Computed values

Compound & Symmetry & Case & Functional & Remark & Result \\
\hline
3C-SiC & F-43m & Gd on Si's site & DFT-HSE06 & not checked against measurements & zero phonon line (electron capture at charge 0) 1.22 eV; relaxation energy (electron capture at charge 0) 0.58 eV; mean phonon energy (electron capture at charge 0) 74 meV; lower bound on the Huang Rhys factor (electron capture at charge 0) 7.8; classical barrier to nonradiative capture (electron capture at charge 0) 0.18 eV; emission peak if radiative (electron capture at charge 0) 0.65 eV \\
amorphous InGaZnO4 quenched at 270 K/ps & - & O atom (bonded to 2 In, 1 Ga and 1 Zn; 3.67 Å from the defect) at interstitial H (charge -1; as a hydroxyl; nearest metals Zn at 2.2 Å, Zn at 2.3 Å, In at 2.5 Å, In at 2.6 Å and In at 2.7 Å) & HSE06 on r2SCAN geometries & such values missed their lab check; a learned potential made the glass; metals trap two of the electrons, and in HSE06 such forms are almost never as stable as charge +1; includes a lasting rearrangement of the glass & quadrupole coupling C_Q of ¹⁷O 2.47 MHz \\
Nb3B4 & Immm & r2SCAN structure, axes a < b < c & PBEsol + Boltzmann transport with a constant mean free path & the same calculation in r2SCAN missed its lab check & apparent carrier density from the size of the mean Hall coefficient at 295 K 4.74 ×10²² cm⁻³; Hall mobility at 295 K per nm of mean free path 1.27 cm²/(V s) \\
Si(100)-(2×1), with one OH and one H on each dimer, and every OH on the same side of the row & - & Hf atom (in C6H16HfN2; bonded to 2 N, and to 2 O of the surface) of the adsorbed product of the step O-H* + O-Hf(NEtMe)3* → (O)2Hf(NEtMe)2* + HNEtMe (earlier: Hf(NEtMe)4 binds at O-H and loses NEtMe as HNEtMe), coverage 0.85 per nm² & r2SCAN on r2SCAN+rVV10 geometries & the product may have lower forms; less sure, as electrons probably drifted into a level that the hole pulls down & Bader charge of Hf (with the core hole, counting its charge) 2.46 e; adsorbate's gain of Bader electrons with the core hole (which overstates the charge transfer) 0.38 \\